Calculated properties

Crystal  Symmetry  System  Theory  Result  measured
Se5TaV  C2/m, no. 12  -  GGA-PBE  D_calc 4.594 g/cm^3; ⟨dNN⟩ 2.378 Å; cell length a 9.853 Å; unit cell dimension b 8.415 Å; unit cell dimension c 10.99 Å; ∠(a, c) of the conventional cell 96.17 °  -
L12 scandium trialuminide  -  -  GGA-PBEsol  stiffness matrix element C44 75.57 GPa; ν (Hill average) 0.184; isotropic aggregate VP 7.823 km s⁻¹; speed of sound (shear waves, polycrystal) 4.867 km s⁻¹; Debye temperature (elastic) 622.4 K  Poisson's ratio = 0.22 (L1_2, 298 K)
ordered W0.25Mo0.75S2  Imm2, no. 44  -  r²SCAN+rVV10  calculated smallest valence-to-conduction band gap at the same k-point 1.631 eV  -
GdV2Ge2  I4/mmm  on the lattice of GdMn2Ge2  LDA (VWN)  magnetic moment per atom 1.39 μ_B/atom  -
TaS2 (tantalum(IV) sulfide)  -  2D slab  revPBE  calculated energy gap 0.00 eV  -
Ga2Al2PAs3  Cm  +2% uniaxial strain along [100]  GFN1-xTB (tight binding)  strain energy per atom 2.671 meV atom⁻¹; σ (uniaxial, tension positive) 1.888 GPa  -
Al2MnNi3  P4/mmm, no. 123  -0.75% uniaxial strain along [100]  r²SCAN  magnetic moment per atom 0.77 μ_B/atom  -
RuSi4Ti  R-3m, no. 166  -  GGA-PBEsol  N(E) within ~0.2 eV of EF 0.379 states/eV per atom  -